zirconium triiodide (ZrI3) in Pmmn, no. 59, (010) surface plane | r2SCAN+rVV10 | surface formation energy 0.12 J m⁻²
BaMg3AgIn in P-6m2, no. 187 | r2SCAN | cell volume per atom 27.0 A^3/atom
AlIrSe3 in R3m, no. 160 | TASK | calculated band gap 1.52 eV
MgNb2O4 in Pbcn, no. 60 | r2SCAN | cell volume per atom 11.2 A^3/atom
chalcopyrite CuBSe2 in I-42d, no. 122, wavelength: 412, thickness: 2000, diameter: 80, bias: 5, gap: HSE06, bands: semilocal | HSE06, with r2SCAN's spin-orbit correction | calculated energy gap of the photodiode's absorbing layer 2.36 eV
ScIn3Ti2Se10 in C2/m, no. 12, (021) surface plane | r2SCAN+rVV10 | surface formation energy 0.46 J m⁻²
Cd2SbAs in Pca21, (010) surface | r2SCAN+rVV10 | surface formation energy 0.54 J m⁻²
LiCdIn2 in P4/mmm, no. 123, (111) surface plane | r2SCAN | workfunction 3.94 eV
ordered spinel lithium ferrite | r2SCAN | ρ 4.81 g/cm3 | formation energy with respect to competing phases -24 meV atom⁻¹ | crystal binding energy relative to isolated atoms 5.18 eV per atom [lab value: density = 4.75 g/cm³ (ordered structure, x-ray)]
ordered Hf0.25Zr0.75Cu in P4mm, no. 99 | r2SCAN | calculated band gap 0.00 eV
cubic lithium bismuthide | HSE06 | calculated band gap 0.81 eV [lab value: band gap = 0.7 eV (thermal gap)]
PtSiS in Pbca, no. 61, (001) surface plane | r2SCAN | ionisation energy 5.93 eV
CsIn3Sb2Te2 in I-4m2, no. 119 | r2SCAN+rVV10 | ρ 5.43 g/cm3 | formation energy with respect to competing phases 22 meV atom⁻¹ | crystal binding energy relative to isolated atoms 2.95 eV per atom
RePt2 in P-3m1, no. 164, (0001) surface plane | LDA | workfunction 5.40 eV
PbSn2O6 in Pbcn, no. 60 | r2SCAN | enthalpy of formation -1.55 eV per atom
erbium oxyselenide (Er2O2Se) in P-3m1, no. 164 | HSE06 (remark: 4f levels left out) | calculated band gap 3.13 eV